## Lu3Cu8O16 (P-4)
r²SCAN+U results
density: 7.31 g/cm^3
formation energy ΔEcp relative to the most competing phases: 98 meV atom⁻¹

## InSi6 (Cmcm)
r2SCAN meta-GGA results
net magnetization: 0.0 Bohr magnetons per atom

## Ru2OBr2Cl4 (Cm), (10-1) surface
r²SCAN+rVV10 results
surface energy γ: 0.2 J/m²

## CrNb6O4 (P4/mmm), double counting: following, bands: pbesol, kelvin: 600
PBEsol+DMFT at 600 K, paramagnetic results
paramagnetic DMFT band gap: 0.0 eV
largest dynamically screened local magnetic moment along a single axis in the paramagnetic phase (DMFT): 2.09 Bohr magnetons
maximum root-mean-square z component of the instantaneous local moment in DMFT: 2.85 Bohr magnetons